Simulation summary

formula  space group  theory  σ_abs/V for a small spherical nanoparticle in water at λ = 400–700 nm [μm²/μm³]  σ_abs/V for a small spherical nanoparticle in water at λ = 700–1350 nm [μm²/μm³]
HfMgZn₆  Amm2, No. 38  r2SCAN  12  4.6
AgPdF4  I4/mcm  r2SCAN  17  10